DFT results

* B4Rh5 (P63/mmc, no. 194), -1.5% axial strain along [11-20] at fixed cross-section: r2SCAN elastic strain energy 3.131 meV per atom, σ (uniaxial, tension positive) -6.140 GPa
* AsBiF12Li2 (P-1, no. 2), under biaxial strain of +1.6% in the (001) plane: r2SCAN elastic strain energy 0.943 meV per atom, mean in-plane stress (negative in compression) 0.721 GPa
* ordered Cd0.5Zn0.5Te (P-4m2, no. 115), under biaxial strain of -1% in the (001) plane: bond-order (force field) elastic strain energy 0.942 meV per atom, mean in-plane stress (negative in compression) -0.495 GPa
* wolframite-type ScNbO4 (P2/c), -2% biaxial strain in the (001) plane: PET-OMAD-S (machine-learned potential) elastic strain energy 8.702 meV per atom, mean in-plane stress (negative in compression) -6.183 GPa
* Ga3Mg2O8Sc (Cm, no. 8), under biaxial strain of +1.5% in the (001) plane: PBE elastic strain energy 3.044 meV per atom, mean in-plane stress (negative in compression) 2.934 GPa
* rocksalt lanthanum mononitride (Fm-3m, no. 225), under biaxial strain of +1% in the (001) plane: PBEsol elastic strain energy 2.133 meV per atom, mean in-plane stress (negative in compression) 2.195 GPa
* GeN2OSi (Cc, no. 9), under biaxial strain of +1.5% in the (001) plane: PET-OMAD-S (machine-learned potential) elastic strain energy 4.595 meV per atom, mean in-plane stress (negative in compression) 3.705 GPa
* CO8SiSn2 (C2, no. 5), under biaxial strain of +3% in the (100) plane: PET-OMat-S (machine-learned potential) elastic strain energy 3.424 meV per atom, mean in-plane stress (negative in compression) 1.339 GPa
* ordered Zr0.5Ti0.5Si2 (Amm2, no. 38), ε_biax = -3.6% in the (100) plane, all other strains zero: MACE-MPA-0 (machine-learned potential) elastic strain energy 43.19 meV per atom, mean in-plane stress (negative in compression) -13.66 GPa
* Cu2GePbS4 (I-4, no. 82), ε_biax = +2.4% in the (001) plane, all other strains zero: PET-MAD-S 1.6 (machine-learned potential) elastic strain energy 9.338 meV per atom, mean in-plane stress (negative in compression) 2.724 GPa
* Zn2SnGeO6 (R3), +1.5% uniaxial strain along [0001]: rigid-ion Morse (force field) elastic strain energy 2.073 meV per atom, σ (uniaxial, tension positive) 4.381 GPa
* elemental tantalum (Ta) (Im-3m, no. 229), under biaxial strain of +0.5% in the (001) plane: EAM (force field) elastic strain energy 0.639 meV per atom, mean in-plane stress (negative in compression) 1.138 GPa
* BiGeSbSe4, 2D form, in-plane strain: +2.4%, biaxial: PET-OMat-S (machine-learned potential) elastic strain energy 5.854 meV per atom, mean in-plane stress (σxx + σyy)/2 (negative in compression) 1.865 N/m
* C5TaTi4 (R-3m, no. 166), under biaxial strain of -1.5% in the (0001) plane: PET-MAD-S 1.6 (machine-learned potential) elastic strain energy 7.629 meV per atom, mean in-plane stress (negative in compression) -7.975 GPa
* Fe2Co3Ni3 (P-4m2), +1.5% shear strain between [110] and [001]: MEAM (force field) elastic strain energy 0.793 meV per atom, shear stress 1.500 GPa
* Si7C (C2/m), +2.25% biaxial strain in the (001) plane, other dimensions held: Tersoff (force field) elastic strain energy 13.49 meV per atom, mean in-plane stress (negative in compression) 5.372 GPa
* FeNi2Pd (R3m, no. 160), -1% [0001] uniaxial strain: EAM (force field) elastic strain energy 0.826 meV per atom, σ (uniaxial, tension positive) -2.168 GPa
* rocksalt stannous selenide, ε_biax = +1.5% in the (001) plane, all other strains zero: rev-vdW-DF2 elastic strain energy 5.103 meV per atom, mean in-plane stress (negative in compression) 1.952 GPa
* AgAsAuK4Sb (Cm, no. 8), under biaxial strain of +0.75% in the (001) plane: PET-OMAD-S (machine-learned potential) elastic strain energy 0.373 meV per atom, mean in-plane stress (negative in compression) 0.257 GPa
* CuPt-ordered GaP0.5As0.5 (R3m, no. 160), under biaxial strain of -0.75% in the (11-20) plane: PBE elastic strain energy 1.277 meV per atom, mean in-plane stress (negative in compression) -1.174 GPa
* Mg3S2Se5Zn4 (R3m, no. 160), [1-100]–[0001] shear strain: +3.38%: PET-OMAD-S (machine-learned potential) elastic strain energy 1.410 meV per atom, shear stress 0.586 GPa
* H4Li2Pd (I4/mmm, no. 139), under biaxial strain of -3% in the (001) plane: r2SCAN elastic strain energy 6.511 meV per atom, mean in-plane stress (negative in compression) -3.224 GPa
* ordered Ge0.25Si0.75 (P-4m2, no. 115), under biaxial strain of -3% in the (100) plane: PBE elastic strain energy 23.22 meV per atom, mean in-plane stress (negative in compression) -5.953 GPa
* D019 trititanium aluminide, [0001]–[1-100] shear strain: +2.4%: r2SCAN elastic strain energy 2.035 meV per atom, shear stress 1.648 GPa